Calculated properties

r2SCAN+rVV10 run on InLaK2I6 in R3 finished: theoretical smallest direct band-gap energy E_g,dir = 2.71 eV, theoretical SOC-corrected band gap = 2.57 eV
HSE06 run on CoLi3Na2O4 in Pnnm finished: theoretical smallest direct band-gap energy E_g,dir = 3.30 eV
HSE06 run on TiNa2OS2 in P2_1/c finished: theoretical smallest direct band-gap energy E_g,dir = 3.65 eV, theoretical SOC-corrected band gap = 3.65 eV
HSE06 run on Ti3MgLa2Ca2O12 in P2_1/c finished: theoretical smallest direct band-gap energy E_g,dir = 3.51 eV, theoretical SOC-corrected band gap = 3.50 eV
HSE06 run on HgTl2SiSe4 in I-42m finished: theoretical smallest direct band-gap energy E_g,dir = 1.32 eV, theoretical SOC-corrected band gap = 1.10 eV, theoretical min. direct gap (incl. SOC) = 1.10 eV
HSE06 run on PdBaTe in I4_1md finished: theoretical smallest direct band-gap energy E_g,dir = 1.07 eV, theoretical SOC-corrected band gap = 1.06 eV, theoretical min. direct gap (incl. SOC) = 1.06 eV
HSE06 run on SnMgGe2Cl8 in P-1 finished: theoretical smallest direct band-gap energy E_g,dir = 3.83 eV, theoretical SOC-corrected band gap = 3.56 eV, theoretical min. direct gap (incl. SOC) = 3.79 eV
HSE06 run on Zr3Y4O12 in P1 finished: theoretical smallest direct band-gap energy E_g,dir = 6.03 eV, theoretical SOC-corrected band gap = 5.93 eV
HSE06 run on PrSO5H in P2_1/c (remark: 4f levels left out) finished: theoretical smallest direct band-gap energy E_g,dir = 7.55 eV
HSE06 run on OsSr2N4 in P2_1/m finished: theoretical smallest direct band-gap energy E_g,dir = 2.77 eV, theoretical SOC-corrected band gap = 2.74 eV, theoretical min. direct gap (incl. SOC) = 2.78 eV
r2SCAN run on ScAgSe2 in R3m finished: theoretical smallest direct band-gap energy E_g,dir = 1.84 eV
HSE06 run on CBr3F in Pnma finished: theoretical smallest direct band-gap energy E_g,dir = 4.64 eV, theoretical SOC-corrected band gap = 4.61 eV
HSE06 run on CaBiF5 in C2/c finished: theoretical smallest direct band-gap energy E_g,dir = 5.24 eV, theoretical SOC-corrected band gap = 4.66 eV, theoretical min. direct gap (incl. SOC) = 4.66 eV
HSE06 run on Cr3Sr4O10 in I4/mmm finished: theoretical smallest direct band-gap energy E_g,dir = 2.08 eV
HSE06 run on Fe3CdCs2F12 in C2/m finished: theoretical smallest direct band-gap energy E_g,dir = 1.28 eV
HSE06 run on RbPuTe4 in P4/nbm finished: theoretical smallest direct band-gap energy E_g,dir = 1.19 eV
HSE06 run on WCaBa2N4 in Fddd finished: theoretical smallest direct band-gap energy E_g,dir = 2.90 eV, theoretical SOC-corrected band gap = 2.87 eV, theoretical min. direct gap (incl. SOC) = 2.90 eV
HSE06 run on EuNpO4(OH)·H2O in P-1 finished: theoretical smallest direct band-gap energy E_g,dir = 2.76 eV
GW (G0W0 from r2SCAN) run on Ta2BaO6 in Pbam finished: theoretical smallest direct band-gap energy E_g,dir = 5.54 eV, quasi-particle pole strength at the valence band top = 0.76, Z factor at the conduction band edge = 0.81, theoretical SOC-corrected band gap = 4.86 eV, theoretical min. direct gap (incl. SOC) = 5.51 eV; vs experiment: Ta2BaO6 (orthorhombic): band gap = 4.1 eV; Ta2BaO6 (tetragonal, P4/mbm): band gap = 3.8 eV
HSE06 run on monoclinic L-histidine (C6H9N3O2) finished: theoretical smallest direct band-gap energy E_g,dir = 5.67 eV, theoretical SOC-corrected band gap = 5.62 eV
HSE06 run on InK3C12O12F18 in P-3 finished: theoretical smallest direct band-gap energy E_g,dir = 6.87 eV, theoretical SOC-corrected band gap = 6.87 eV
HSE06 run on TcAgLiBr6 in P-31c finished: theoretical smallest direct band-gap energy E_g,dir = 2.20 eV
HSE06 run on Rb2SHBr in P2_1/m finished: theoretical smallest direct band-gap energy E_g,dir = 4.54 eV, theoretical SOC-corrected band gap = 4.52 eV
HSE06 run on LaCu3Fe4O12 in Im-3 finished: theoretical smallest direct band-gap energy E_g,dir = 2.13 eV
HSE06 run on Sr2PN3 in Cmcm finished: theoretical smallest direct band-gap energy E_g,dir = 3.07 eV, theoretical SOC-corrected band gap = 2.83 eV
HSE06 run on K2ScUTe4 in P2/m finished: theoretical smallest direct band-gap energy E_g,dir = 1.08 eV
r2SCAN run on MgBa3Ge2O8 in P-3 finished: theoretical smallest direct band-gap energy E_g,dir = 4.78 eV
HSE06 run on SnAgYTe3 in Cmcm finished: theoretical smallest direct band-gap energy E_g,dir = 1.46 eV, theoretical SOC-corrected band gap = 0.55 eV, theoretical min. direct gap (incl. SOC) = 1.38 eV
r2SCAN+U run on MoK2F5 in C2/c finished: theoretical smallest direct band-gap energy E_g,dir = 4.15 eV
r2SCAN+rVV10 run on CmPoCl in Pnma finished: theoretical smallest direct band-gap energy E_g,dir = 1.14 eV
r2SCAN+U run on CrAgO2F2 in P2_1/m finished: theoretical smallest direct band-gap energy E_g,dir = 0.83 eV
HSE06 run on AgYCl4 in P2/m finished: theoretical smallest direct band-gap energy E_g,dir = 4.04 eV, theoretical SOC-corrected band gap = 4.02 eV